DFT results

MgInAlO4 (R3m, no. 160) by r²SCAN50 -> calculated energy gap 7.72 eV
IrRhZnGa (F-43m, no. 216), biaxial ε_∥ = -3%, (110) plane by PBEsol+DMFT -> calculated energy gap 0.00 eV
copper aluminium ditelluride (CuAlTe2) (I-42d, no. 122), at p = 1 GPa by HSE06 -> calculated energy gap 2.23 eV [measured: CuAlTe2 (chalcopyrite, I-42d) at ambient pressure: band gap 2.06 eV (300 K)]
RbAg2AuS2 (C2/m, no. 12), biaxial ε_∥ = -1.6%, (010) plane by MVS -> calculated energy gap 2.12 eV
HfSeS (P3m1, no. 156), 3/3 superlattice by CAM-B3LYP (remark: doubtful: differences from other cells or methods may come from unequal k-meshes, smearings or other settings) -> calculated energy gap 3.70 eV
Cu2Ga2Ge (P-3m1, no. 164) by HSE06 -> calculated energy gap 0.00 eV
B1 barium monotelluride by GW (G0W0@r²SCAN) -> calculated energy gap 2.79 eV
Cs2SbOF5 (I4mm), on the lattice of Cs2BiOF5 by HSE06 -> calculated energy gap 5.00 eV
GaAlBP3 (Imm2, no. 44), with the lattice vectors of GaAlBAs3 by HSE06 -> calculated energy gap 1.76 eV
KMgPCl6 (P312), +3.6% biaxial strain in the (10-10) plane, other dimensions held by HSE06 -> calculated energy gap 4.16 eV
Cd2Hg3S3Se2 (Imm2, no. 44) by SCAN+rVV10 (remark: doubtful: the gap is so narrow that the bands may be crossed or inverted) -> calculated energy gap 0.02 eV
Mg6TiO8 (Fm-3m), +0.75% uniaxial strain along [001] by HSE06 -> calculated energy gap 5.54 eV
Sr2RuH6 (Fm-3m, no. 225), biaxial ε_∥ = +1%, (001) plane by mBEEF -> calculated energy gap 2.91 eV
SnGe3Pb6 (I-4m2, no. 119) by HISS -> calculated energy gap 0.00 eV
BaCaMgTe3 (Cmcm, no. 63) by GLLB-SC -> calculated energy gap 3.11 eV
Cd2ZnTe3 (P3m1) by LDA -> calculated energy gap 0.41 eV
Sn2PbGeSe8 (P2/m, no. 10), shear strain of +3% between the [100] and [010] directions by LDA -> calculated energy gap 0.00 eV
Cu2Al3 (P-3m1), on the lattice of Pt2Al3 by HSE12s -> calculated energy gap 0.00 eV
InScB2N4 (I-42m, no. 121) by DD-RSH-CAM -> calculated energy gap 3.63 eV
LaRh2B2O (I4/mmm, no. 139), shear strain of +4.5% between the [110] and [001] directions by vdW-DF3-opt1 -> calculated energy gap 0.00 eV
CoRh2In (Fm-3m) by r2SCAN -> calculated energy gap 0.00 eV
CaPt2GaSi (I4mm, no. 107) by HSE06 -> calculated energy gap 0.00 eV
CSi5 (P3m1) by r2SCAN -> calculated energy gap 0.00 eV
NbTaMo4 (Cmmm) by HSE06 -> calculated energy gap 0.00 eV